Calculated properties

r2SCAN+rVV10 run on Fr₂RbTaPo₄ (space group I4̄2m) finished: ⟨q_Bader⟩(Fr) = 0.75 e, ⟨q_Bader⟩(Rb) = 0.79 e, ⟨q_Bader⟩(Ta) = 1.31 e, ⟨q_Bader⟩(Po) = -0.90 e
DFT (r2SCAN) run on Sc2Mg3Ag (space group Pmm2) finished: ⟨q_Bader⟩(Sc) = 1.01 e, ⟨q_Bader⟩(Ag) = -2.41 e
DFT (r2SCAN) run on SrGeRuO5 (space group C2/c) finished: ⟨q_Bader⟩(Sr) = 1.66 e, ⟨q_Bader⟩(Ge) = 2.43 e, ⟨q_Bader⟩(Ru) = 1.91 e, ⟨q_Bader⟩(O) = -1.20 e
DFT (r2SCAN) run on BaGeF₆ (space group R3̄) finished: ⟨q_Bader⟩(Ba) = 1.79 e, ⟨q_Bader⟩(Ge) = 2.80 e, ⟨q_Bader⟩(F) = -0.77 e
r2SCAN+U run on CoCO₃ (space group Cmcm) finished: ⟨q_Bader⟩(Co) = 1.49 e, ⟨q_Bader⟩(C) = 2.37 e, ⟨q_Bader⟩(O) = -1.29 e
DFT (r2SCAN) run on Nb₁₂MoO₃₃ (space group P1) finished: ⟨q_Bader⟩(Nb) = 2.91 e, ⟨q_Bader⟩(Mo) = 2.77 e, ⟨q_Bader⟩(O) = -1.14 e
r2SCAN+rVV10 run on C₃₆H₃₄N₂NiO₆ (space group P1̄) finished: ⟨q_Bader⟩(N) = -1.32 e, ⟨q_Bader⟩(H) = 0.06 e, ⟨q_Bader⟩(Ni) = 1.32 e, ⟨q_Bader⟩(C) = 0.18 e, ⟨q_Bader⟩(O) = -1.24 e
DFT (r2SCAN) run on Ca₃Y₂Pt₄ (space group P2₁/c) finished: ⟨q_Bader⟩(Ca) = 1.33 e, ⟨q_Bader⟩(Y) = 1.74 e, ⟨q_Bader⟩(Pt) = -1.87 e
DFT (r2SCAN) run on Sc6Zn2Al (space group Immm) finished: ⟨q_Bader⟩(Sc) = 1.08 e, ⟨q_Bader⟩(Zn) = -1.95 e, ⟨q_Bader⟩(Al) = -2.57 e
DFT (r2SCAN) run on AgSn5As4 (space group I4/mmm) finished: ⟨q_Bader⟩(Ag) = -0.31 e, ⟨q_Bader⟩(Sn) = 0.65 e, ⟨q_Bader⟩(As) = -0.74 e
DFT (r2SCAN) run on Ca₄Au₃In (space group Pmm2) finished: ⟨q_Bader⟩(Ca) = 1.38 e, ⟨q_Bader⟩(Au) = -1.49 e, ⟨q_Bader⟩(In) = -1.06 e
r2SCAN+rVV10 run on Cs₃BiCl₆ (space group C2/c) finished: ⟨q_Bader⟩(Cs) = 0.87 e, ⟨q_Bader⟩(Bi) = 1.75 e, ⟨q_Bader⟩(Cl) = -0.73 e